DFT results

Within r²SCAN, a neutral Rh vacancy in LaRhGe2 (Cmcm) (32-atom cell) is found to have a mean radial shift ⟨Δr⟩ of the defect's first neighbours (negative if inward) of 0.003 Å and a maximum change in position of a host atom of 0.074 Å.
Within r²SCAN, a neutral Ir-on-In antisite in IrIn2 (Fm-3m) (24-atom cell) is found to have a mean radial shift ⟨Δr⟩ of the defect's first neighbours (negative if inward) of -0.141 Å and a maximum change in position of a host atom of 0.141 Å.
A neutral Al-on-Co antisite ($\mathrm{Al_{Co}}$) in hexagonal Sc$_{2}$CoAl$_{3}$ (P6$_{3}$/mmc) (36-atom cell) was studied in r²SCAN, where its mean radial shift ⟨Δr⟩ of the defect's first neighbours (negative if inward) equals 0.119 Å and its maximum change in position of a host atom equals 0.122 Å.
A neutral Ge-on-Pd antisite in YPdZnGe2 (I-4m2) (25-atom cell) was studied in r²SCAN, where its mean radial shift ⟨Δr⟩ of the defect's first neighbours (negative if inward) equals 0.024 Å and its maximum change in position of a host atom equals 0.108 Å.
Within HSE, a neutral Cd vacancy (site 1 of 3) in PbCd3S4 (Pm) (32-atom cell) is found to have a mean radial shift ⟨Δr⟩ of the defect's first neighbours (negative if inward) of -0.256 Å and a maximum change in position of a host atom of 0.917 Å.
A neutral Al-on-B antisite ($\mathrm{Al_{B}}$) in hexagonal ScAl$_{2}$B$_{6}$ (P6/mmm) (54-atom cell) was studied in r²SCAN, where its mean radial shift ⟨Δr⟩ of the defect's first neighbours (negative if inward) equals 0.196 Å and its maximum change in position of a host atom equals 0.202 Å.
Within r²SCAN, a neutral vacant Si site ($\mathrm{Va_{Si}}$) (next to 4 Ge) in monoclinic Ge$_{4}$Si$_{3}$C$_{3}$ (Cm) (30-atom cell) (remark: doubtful: the cell's symmetry or starting geometry may have kept it from a lower structure) is found to have a mean radial shift ⟨Δr⟩ of the defect's first neighbours (negative if inward) of -0.355 Å and a maximum change in position of a host atom of 1.387 Å.
A neutral Pd-on-Ni antisite ($\mathrm{Pd_{Ni}}$) (next to 3 Co and 9 Ni) in monoclinic Co$_{2}$PdNi$_{6}$ (C2/m) (36-atom cell) was studied in r²SCAN, where its mean radial shift ⟨Δr⟩ of the defect's first neighbours (negative if inward) equals 0.054 Å and its maximum change in position of a host atom equals 0.065 Å.
Within r²SCAN, a neutral vacant Ni site ($\mathrm{Va_{Ni}}$) in triclinic Co$_{5}$Ni$_{2}$Al$_{7}$ (P-1) (28-atom cell) (remark: doubtful: the result may have an error that comes from the set-up or the analysis) is found to have a mean radial shift ⟨Δr⟩ of the defect's first neighbours (negative if inward) of -0.019 Å.
A neutral Zn vacancy in VPd2Zn (P4/mmm) (32-atom cell) was studied in r²SCAN, where its mean radial shift ⟨Δr⟩ of the defect's first neighbours (negative if inward) equals -0.027 Å and its maximum change in position of a host atom equals 0.094 Å.
Within r²SCAN, a neutral Mg-on-Cu antisite ($\mathrm{Mg_{Cu}}$) in hexagonal SrMgCu$_{2}$ (P6$_{3}$/mmc) (32-atom cell) is found to have a mean radial shift ⟨Δr⟩ of the defect's first neighbours (negative if inward) of 0.051 Å and a maximum change in position of a host atom of 0.155 Å.
Within r²SCAN, a neutral vacant Cu site ($\mathrm{Va_{Cu}}$) in orthorhombic AuCuAl (Ama2) (36-atom cell) is found to have a mean radial shift ⟨Δr⟩ of the defect's first neighbours (negative if inward) of -0.036 Å and a maximum change in position of a host atom of 0.123 Å.